Computed values

C4F6 (No. 166)
functional: r²SCAN+D3(BJ)
remark: without LO-TO splitting
highest Γ-point phonon frequency: 2387 cm-1

VKN2 (No. 227)
functional: HSE03
remark: without LO-TO splitting
highest Γ-point phonon frequency: 1131 cm-1

Cu2Pd6B (No. 225)
functional: MACE-MPA-0 (machine-learned potential)
remark: without LO-TO splitting
highest Γ-point phonon frequency: 573 cm-1

Hg4ZnS2Se3 (No. 119)
functional: SevenNet-l3i5 (machine-learned potential)
remark: without LO-TO splitting
highest Γ-point phonon frequency: 242 cm-1

NiPd4Co4 (No. 139)
functional: EAM (force field)
remark: without LO-TO splitting
highest Γ-point phonon frequency: 238 cm-1

SnAlPd6 (No. 38)
functional: PET-OMat-S (machine-learned potential)
remark: without LO-TO splitting
highest Γ-point phonon frequency: 220 cm-1

Rh3PtCu3 (R3m)
functional: SevenNet-l3i5 (machine-learned potential)
remark: without LO-TO splitting
highest Γ-point phonon frequency: 255 cm-1

In3AuZr2 (No. 166)
functional: PET-OMat-S (machine-learned potential)
remark: without LO-TO splitting
highest Γ-point phonon frequency: 253 cm-1

Ga4In3P6As (No. 160)
functional: PET-OMAD-S (machine-learned potential)
remark: without LO-TO splitting
highest Γ-point phonon frequency: 363 cm-1

Pt3Co7Fe2 (No. 8)
functional: EAM (force field)
remark: without LO-TO splitting
highest Γ-point phonon frequency: 294 cm-1

Zn2Mg3S2Te3 (No. 44)
functional: PET-MAD-S 1.6 (machine-learned potential)
remark: without LO-TO splitting
highest Γ-point phonon frequency: 345 cm-1

NbAlN (P4/nmm)
functional: BEEF-vdW
remark: without LO-TO splitting
highest Γ-point phonon frequency: 499 cm-1